cubic O1 Sn1 (F-43m, cubic) | WC (remark: doubtful: it includes the strain energy of another functional's geometry) | E − E(P4/nmm): 500.6 meV/atom
tetragonal S3 W1 (P4/mbm, tetragonal) | PBE+D3(BJ) | E − E(P4/nmm): -91.02 meV/atom
cubic WO3 | DFT-PBEsol (remark: doubtful: it includes the strain energy of another functional's geometry) | E − E(P4/nmm): 21.65 meV/atom
orthorhombic Bi1 F1 O1 (Pbcm, orthorhombic) | SevenNet-l3i5+D3(BJ) (machine-learned potential) | E − E(P4/nmm): -2.38 meV/atom
cubic Ag1 I1 (F-43m, cubic), initially I-4m2 | GFN1-xTB (tight binding) | E − E(P4/nmm): -197.8 meV/atom
cubic La1 Te2 (Pa-3, cubic) | r2SCAN+D3(BJ) | E − E(P4/nmm): 394.2 meV/atom